DFT results

r²SCAN+rVV10 run on Cu1 Se1 Sr1 Te2 Y1 (space group Cmcm, no. 63) finished: CBM effective mass = 0.51 m₀
r2SCAN run on Sr8Mn3N9 (space group P21/c) finished: energy separation to the next valence band of the same spin = 0.00 eV
r2SCAN run on Cd3 Tb1 (space group P6_3/mmc, no. 194) finished: 5d-projected local density of states at the Fermi level per eV per terbium atom = 1.17, 4d-projected local density of states at the Fermi level per eV per cadmium atom = 0.011
r2SCAN run on Al2 Hf1 Ni4 Ti1 (space group P4/mmm, no. 123) finished: G-modulus = 68.0 GPa, elastic modulus = 181 GPa, transverse contraction ratio = 0.33, theoretical density = 8.13 g/cm³, incompressibility K = 177 GPa, universal anisotropy index (5G_V/G_R + K_V/K_R − 6) = 0.46
HSE06 run on Al1 Co1 Ir1 O6 (space group P-31c, no. 163) finished: maximum magnitude of the atomic-sphere moment μ(Co) = 3.12 μ_B, maximum magnitude of the atomic-sphere moment μ(Ir) = 1.08 μ_B, maximum magnitude of the atomic-sphere moment μ(O) = 0.25 μ_B
r2SCAN run on Ag2CdSiS4 (space group Pmn21) finished: bulk modulus B = 61 GPa
r2SCAN run on Ba3 Ge2 In2 (space group Immm, no. 71) finished: mean Bader atomic volume of barium = 32.0 Å3, mean Bader atomic volume of indium = 32.6 Å3, mean Bader atomic volume of germanium = 40.7 Å3
r2SCAN run on Au1 Ca4 Pd3 (space group P4/mmm, no. 123) finished: elastic stiffness C11 = 95.7 GPa, elastic stiffness C12 = 41.1 GPa, elastic stiffness C13 = 43.0 GPa, elastic stiffness C33 = 92.5 GPa, elastic stiffness C44 = 26.6 GPa, elastic stiffness C66 = 25.6 GPa
r2SCAN run on Ge2 Pd1 Pt2 Y1 (space group P-3m1, no. 164) finished: elastic stiffness C11 = 255 GPa, elastic stiffness C12 = 147 GPa, elastic stiffness C13 = 100 GPa, elastic stiffness C33 = 149 GPa, elastic stiffness C44 = 49.8 GPa, elastic stiffness C14 = 29.3 GPa
r2SCAN run on Ag1 Mo1 Pd2 (space group P4/mmm, no. 123) finished: elastic stiffness C11 = 317 GPa, elastic stiffness C12 = 68.4 GPa, elastic stiffness C13 = 149 GPa, elastic stiffness C33 = 218 GPa, elastic stiffness C44 = 81.2 GPa, elastic stiffness C66 = 41.1 GPa
r2SCAN run on P4 Sc1 Y2 Zr1 (space group P2/m, no. 10) finished: theoretical band gap = 0.00 eV
r2SCAN run on Al2 Co1 Pd1 (space group P4/mmm, no. 123) finished: ε″ (interband, 3 eV) = 11, ε″ (interband, 5 eV) = 7.8
r2SCAN run on ZrCoIrAl (space group F-43m) finished: mean Bader atomic volume of zirconium = 12.1 Å3, mean Bader atomic volume of cobalt = 14.8 Å3, mean Bader atomic volume of iridium = 26.5 Å3, mean Bader atomic volume of aluminum = 7.1 Å3
r2SCAN run on C1 Tc2 (space group P6_3/mmc, no. 194) finished: Tc–C nearest-neighbor distance = 2.14 angstrom
r2SCAN run on Ag2 Au1 Pd9 (space group P4/mmm, no. 123) finished: logarithmic volume derivative of the magnetic moment = 14.8, incompressibility K = 163 GPa
r²SCAN+rVV10 run on C6H8N10 (space group P2_1/c, no. 14) finished: VB1–VB2 splitting = 0.00 eV